Simulation summary

Task: estimate the HSE06+D3(BJ) result for Ga2IBr (space group C2/m, No. 12).
Answer: computed VBM–CBM gap 1.21 eV

Task: estimate the r²SCAN result for cesium rubidium lithium phosphide (Cs3RbLi2P2) (space group Pm, No. 6) (-1.5% uniaxial deformation along [100]).
Answer: longest Cs–X distance (X = first-shell neighbor) 4.598 Å and mean ε_trans 0.594 %

Task: estimate the MACE-MPA-0 (machine-learned potential) result for calcium zinc oxide (Ca2Zn3O5) (space group R3m, No. 160).
Answer: lowest zone-centre optic mode frequency (negative when imaginary) 24.08 1/cm

Task: estimate the HSE result for Al3P2As (space group P3m1, No. 156) (+1.5% uniaxial deformation along [1-100]).
Answer: computed smallest direct gap 3.128 eV